Computed values

formula & case & theory & remark & QTAIM charge of the attacked Hf center [e] & partial charge (Bader) on the leaving O [e] & Bader charge on the attacking H atom of the molecule [e] & net Bader charge on the transferring H [e] \\
\hline
a-HfSiO$_4$ & reaction Hf-O + H2 → Hf-H + H-O of one molecule with one Hf-O bond, at one 2.24 Å bond picked as typical, with the attacked Hf bonded to 6 O, and the leaving O to 1 Si and 2 Hf at angles of 104° and 127° to the bond, at the transition state & r2SCAN+rVV10 & a learned potential made the glass; the attacked bond doesn't fully break & 2.57 & -1.47 & -0.55 & 0.60 \\